First-principles data

crystal	case	functional	remark	result
clean m-HfO2(001)	surface Hf atom (bonded to 6 O, and to O of the adsorbate; 1.2 Å below the adsorbate-free surface's top heavy atom) beside intact adsorbed acetic acid, coverage 0.95 per nm²	PBEsol ΔSCF on r2SCAN+rVV10 geometries	its lab check passed, but had no case like this; the surface is metastable, as it has a lower form; at best metastable, as a reacted form is lower; a bond of the surface opens; less sure for a transition metal in a compound	ΔE_B(Hf 4f7/2) relative to the substrate line 0.12 eV
β-Si3N4 (0001) with surface densities of 6.0 nm⁻² for OH and 6.0 nm⁻² for NH	Hf atom (in C6H18HfN3; bonded to 3 N, and to O of the surface) of the adsorbed product of the step O-H* + Hf(NMe2)4 → O-Hf(NMe2)3* + HNMe2, coverage 0.67 per nm²	HSE06 ΔSCF on r2SCAN+rVV10 geometries	not checked against measurements; the surface is metastable, as it has a lower form; the product may have lower forms; less sure for a transition metal in a compound	Hf 4f7/2 BE shift vs. Hf coordinated by 4 N in a free TDMAH molecule 0.61 eV
gaseous dichlorobis(cyclopentadienyl)hafnium (HfCp2Cl2)	Hf atom (bonded to 2 Cl and 10 C), isolated molecule	PBEsol ΔSCF on r2SCAN+rVV10 geometries	its lab check passed, but lacked some of these elements; less sure for a transition metal in a compound	Hf 4f7/2 XPS peak shift in binding energy, referenced to Hf with 4 bonded Cl neighbours in HfCl4 vapour -1.94 eV
hydroxylated α-cristobalite SiO2(101) (single silanols, 4.9 OH/nm²)	Hf atom (in C7H20HfN3; bonded to 3 N, and to 2 O of the surface) of the adsorbed product of the step O-Hf(NEtMe)3* + MeNH2 → O-Hf(NHMe)(NEtMe)2* + HNEtMe (earlier: Hf(NEtMe)4 binds at O-H and loses NEtMe as HNEtMe), coverage 0.61 per nm²	r2SCAN ΔSCF on r2SCAN+rVV10 geometries	not checked against measurements; the product may have lower forms; less sure for a transition metal in a compound	chemical shift of the Hf 4f7/2 binding energy relative to hafnium bonded to 4 nitrogen atoms in gaseous tetrakis(ethylmethylamido)hafnium 0.84 eV; initial-state part of the Hf 4f7/2 shift (relative to Hf bonded to 4 N in gaseous Hf(NEtMe)4) 1.19 eV; final-state (screening) part of the Hf 4f7/2 shift (relative to Hf bonded to 4 N in gaseous Hf(NEtMe)4) -0.35 eV
(2×1)-reconstructed Si(100) surface with one Si–OH and one Si–H per dimer, all Si–OH on the same side of the row	Hf atom (bonded to 4 O, and to O of the surface) of intact adsorbed Hf(OMe)4, coverage 0.85 per nm²	HSE06 ΔSCF on r2SCAN+rVV10 geometries	not checked against measurements; less sure for a transition metal in a compound	core-level Hf 4f7/2 binding-energy shift (relative to Hf bonded to 4 O in gaseous Hf(OMe)4) -0.56 eV
hydroxylated cubic bixbyite Y2O3(111) (3.1 bridging OH/nm²)	Hf atom (in Cl3Hf; bonded to 3 Cl, and to 2 O of the surface) of the adsorbed product of the step O-H* + HfCl4 → O-HfCl3* + HCl, coverage 0.52 per nm²	r2SCAN ΔSCF on r2SCAN+rVV10 geometries	not checked against measurements; the product may have lower forms; less sure for a transition metal in a compound	Hf 4f7/2 XPS peak shift in binding energy, referenced to Hf with 4 bonded Cl neighbours in HfCl4 vapour -3.92 eV; initial-state term of ΔE_B(Hf 4f7/2) relative to Hf attached to 4 Cl in HfCl4 gas -2.88 eV; core-hole screening part of the Hf 4f7/2 CLS relative to Hf coordinated to 4 Cl in an isolated HfCl4 molecule -1.04 eV
adsorbate-free CoSi2(111) cut to expose an intact Si-Co-Si sandwich layer	Hf atom (in Cl3Hf; bonded to 3 Cl, and to 4 Si and 3 Co of the surface) of reacted HfCl4 (split into Cl3Hf (on Co and Si) and Cl (on Co and Si)), coverage 0.91 per nm²	PBEsol ΔSCF on r2SCAN+rVV10 geometries	not checked against measurements; other products may be lower; less sure for a transition metal in a compound	hafnium 4f7/2 core-electron binding energy shift (ΔCEBE) from Hf bonded to 4 Cl in gaseous HfCl4, after addition of the work function of the surface without adsorbate -3.23 eV
OH-covered 4H-SiC (0001) face (one OH per topmost silicon atom)	Hf atom (in C8H25HfN4; bonded to 4 N, and to O of the surface) of reacted Hf(NMe2)4 (turned into C8H25HfN4 (with H from the slab, on O)), coverage 1.02 per nm²	HSE06 ΔSCF on r2SCAN+rVV10 geometries	not checked against measurements; an idealized termination; other products may be lower; less sure for a transition metal in a compound	Hf 4f7/2 BE shift vs. Hf coordinated by 4 N in a free TDMAH molecule 0.68 eV
clean Mo(110)	Hf atom (bonded to 2 H and 8 C, and to 3 Mo of the surface) of intact adsorbed HfCp2Me2, coverage 0.89 per nm²	r2SCAN ΔSCF on r2SCAN+rVV10 geometries	not checked against measurements; partly dissociated, with a bond stretched by over 18%; at best metastable, as a reacted form is lower; less sure for a transition metal in a compound	core-level Hf 4f7/2 binding-energy shift (relative to Hf bonded to 12 C in gaseous HfCp2Me2, after adding the adsorbate-free surface's work function) -1.09 eV; initial-state part of the Hf 4f7/2 shift (relative to Hf bonded to 12 C in gaseous HfCp2Me2, after adding the adsorbate-free surface's work function) 1.70 eV; final-state (screening) part of the Hf 4f7/2 shift (relative to Hf bonded to 12 C in gaseous HfCp2Me2, after adding the adsorbate-free surface's work function) -2.79 eV
hydroxyl-covered (0001) face of alpha-Al2O3 bearing 15.3 bridged OH groups per square nanometre	Hf atom (in C9H24HfN3; bonded to 3 N, and to 3 O of the surface) of the adsorbed product of the step O-H* + Hf(NEtMe)4 → O-Hf(NEtMe)3* + HNEtMe, coverage 0.73 per nm²	PBEsol ΔSCF on r2SCAN+rVV10 geometries	not checked against measurements; the product may have lower forms; less sure for a transition metal in a compound	chemical shift of the Hf 4f7/2 binding energy relative to hafnium bonded to 4 nitrogen atoms in gaseous tetrakis(ethylmethylamido)hafnium -1.03 eV
GaAs(110) (clean surface)	Hf atom (in C6H18HfN3; bonded to 3 N, and to 2 As of the surface) of the adsorbed product of the step Hf(NMe2)4 → Hf(NMe2)3* + NMe2*, coverage 0.74 per nm²	r2SCAN ΔSCF on r2SCAN+rVV10 geometries	not checked against measurements; the product may have lower forms; less sure, as electrons probably drifted into a level that the hole pulls down; less sure for a transition metal in a compound	Hf 4f7/2 BE shift vs. Hf coordinated by 4 N in a free TDMAH molecule 0.67 eV; final-state (screening) part of the Hf 4f7/2 shift (relative to Hf bonded to 4 N in gaseous Hf(NMe2)4) -1.78 eV
clean hexagonal La2O3(0001)	Hf atom (in Cl3Hf; bonded to 3 Cl, and to 2 O of the surface) of the adsorbed product of the step HfCl4 → HfCl3* + Cl*, coverage 0.83 per nm²	PBEsol ΔSCF on r2SCAN+rVV10 geometries	not checked against measurements; the product may have lower forms; a little less sure, as it converged slowly; less sure for a transition metal in a compound	Hf 4f7/2 XPS peak shift in binding energy, referenced to Hf with 4 bonded Cl neighbours in HfCl4 vapour -3.43 eV
gaseous hafnium tetrabromide (HfBr4)	Hf atom (bonded to 4 Br), isolated molecule	r2SCAN ΔSCF on r2SCAN+rVV10 geometries	its lab check passed, but lacked some of these elements; less sure for a transition metal in a compound	Hf 4f7/2 XPS peak shift in binding energy, referenced to Hf with 4 bonded Cl neighbours in HfCl4 vapour -0.39 eV; initial-state term of ΔE_B(Hf 4f7/2) relative to Hf attached to 4 Cl in HfCl4 gas 0.02 eV; core-hole screening part of the Hf 4f7/2 CLS relative to Hf coordinated to 4 Cl in an isolated HfCl4 molecule -0.41 eV
clean Ru(0001)	Hf atom (bonded to 4 Cl, and to 2 Ru of the surface) of intact adsorbed HfCl4, coverage 0.99 per nm²	PBEsol ΔSCF on r2SCAN+rVV10 geometries	not checked against measurements; less sure for a transition metal in a compound	hafnium 4f7/2 core-electron binding energy shift (ΔCEBE) from Hf bonded to 4 Cl in gaseous HfCl4, after addition of the work function of the surface without adsorbate -3.37 eV